Calculated properties

formula & space group & system & theory & remark & result \\
\hline
gallium nitride & - & +0.75% biaxial strain in the (0001) plane & DFT (PBE) & - & strain energy E$_{s}$ 1.474 meV atom⁻¹; avg. in-plane stress (+ = tension) 2.941 GPa \\
half-Heusler AlLiSi & - & -1% biaxial strain in the (110) plane & DFT-LDA & - & strain energy E$_{s}$ 1.730 meV atom⁻¹; avg. in-plane stress (+ = tension) -1.703 GPa \\
delafossite CuGaO2 & R-3m & +2.4% uniaxial strain along [0001] & DFT (PBEsol) & - & strain energy E$_{s}$ 7.931 meV atom⁻¹; uniaxial tensile stress (negative in compression) 9.988 GPa \\
AlB$_{3}$N$_{4}$ & P-4m2 & -2.25% biaxial strain in the (100) plane, other dimensions held & DFT (PBEsol) & - & strain energy E$_{s}$ 20.07 meV atom⁻¹; avg. in-plane stress (+ = tension) -21.49 GPa \\
platinum & - & -1.2% biaxial strain in the (001) plane & MACE-MPA-0 (machine-learned potential) & - & strain energy E$_{s}$ 2.558 meV atom⁻¹; avg. in-plane stress (+ = tension) -2.281 GPa \\
boron nitride & Fmm2 & +0.5% biaxial strain in the (010) plane & GFN1-xTB (tight binding) & - & strain energy E$_{s}$ 1.531 meV atom⁻¹; avg. in-plane stress (+ = tension) 5.225 GPa \\
GaSrSiH & P3m1 & +2% biaxial strain in the (0001) plane, other dimensions held & PET-MAD-S 1.6 (machine-learned potential) & - & strain energy E$_{s}$ 7.421 meV atom⁻¹; avg. in-plane stress (+ = tension) 3.024 GPa \\
magnesium antimonide & P-3m1 & +1.5% biaxial strain in the (0001) plane & LAK & - & strain energy E$_{s}$ 3.886 meV atom⁻¹; avg. in-plane stress (+ = tension) 1.515 GPa \\
carbon & Fd-3m & +2% biaxial strain in the (001) plane & PBE+D3(BJ) & - & strain energy E$_{s}$ 15.26 meV atom⁻¹; avg. in-plane stress (+ = tension) 20.88 GPa \\
ordered Mg$_{0.5}$Zn$_{0.5}$O & P4/mmm & +2.4% biaxial strain in the (110) plane, other dimensions held & rigid-ion Morse (force field) & - & strain energy E$_{s}$ 12.55 meV atom⁻¹; avg. in-plane stress (+ = tension) 8.336 GPa \\
calcium cyanamide & R-3m & +1.6% biaxial strain in the (0001) plane, other dimensions held & PET-OMAD-S (machine-learned potential) & - & strain energy E$_{s}$ 2.980 meV atom⁻¹; avg. in-plane stress (+ = tension) 2.019 GPa \\
indium monotelluride & Fm-3m & -2% biaxial strain in the (111) plane & vdW-DF-C09 & doubtful & strain energy E$_{s}$ 4.668 meV atom⁻¹ \\
ordered In$_{0.5}$Ga$_{0.5}$N & P-4m2 & +1% biaxial strain in the (110) plane & DFT (PBE) & - & strain energy E$_{s}$ 1.393 meV atom⁻¹; avg. in-plane stress (+ = tension) 1.752 GPa \\
zinc-blende GaSb & F-43m & -3% uniaxial strain along [001], other dimensions held & DFT (PBEsol) & - & strain energy E$_{s}$ 7.015 meV atom⁻¹; uniaxial tensile stress (negative in compression) -2.516 GPa \\
Ti & P6/mmm & +0.5% uniaxial strain along [1-100] & EAM (force field) & - & strain energy E$_{s}$ 0.168 meV atom⁻¹; uniaxial tensile stress (negative in compression) 0.591 GPa \\
ordered Ge$_{0.25}$Si$_{0.75}$ & P-4m2 & +3.6% biaxial strain in the (110) plane & DFT (PBE) & - & strain energy E$_{s}$ 24.77 meV atom⁻¹; avg. in-plane stress (+ = tension) 4.919 GPa \\
aluminum arsenide & - & +4.5% uniaxial strain along [001], other dimensions held & GFN1-xTB (tight binding) & - & strain energy E$_{s}$ 11.82 meV atom⁻¹; uniaxial tensile stress (negative in compression) 3.835 GPa \\
hexagonal Li3P & P63/mmc & -1% biaxial strain in the (0001) plane & PBEsol+D3 & - & strain energy E$_{s}$ 1.220 meV atom⁻¹; avg. in-plane stress (+ = tension) -1.417 GPa \\
half-Heusler NiYSb & - & +3.6% biaxial strain in the (001) plane, other dimensions held & DFT (PBE) & - & strain energy E$_{s}$ 35.61 meV atom⁻¹; avg. in-plane stress (+ = tension) 6.673 GPa \\
aluminum nitride & - & +1% biaxial strain in the (0001) plane & MEAM (force field) & - & strain energy E$_{s}$ 2.290 meV atom⁻¹; avg. in-plane stress (+ = tension) 3.405 GPa \\
galena (PbS) & Fm-3m & +3% biaxial strain in the (111) plane & PET-MAD-S 1.6 (machine-learned potential) & - & strain energy E$_{s}$ 10.56 meV atom⁻¹; avg. in-plane stress (+ = tension) 2.136 GPa \\
WC-type zirconium monotelluride & - & +1.2% uniaxial strain along [0001] & PET-OMAD-S (machine-learned potential) & - & strain energy E$_{s}$ 1.520 meV atom⁻¹; uniaxial tensile stress (negative in compression) 1.717 GPa \\
zinc-blende InP & F-43m & +0.75% biaxial strain in the (111) plane & WC & - & strain energy E$_{s}$ 1.229 meV atom⁻¹; avg. in-plane stress (+ = tension) 0.992 GPa \\
zinc-blende CdSe & F-43m & -1.6% uniaxial strain along [001] & bond-order (force field) & - & strain energy E$_{s}$ 0.855 meV atom⁻¹; uniaxial tensile stress (negative in compression) -0.577 GPa \\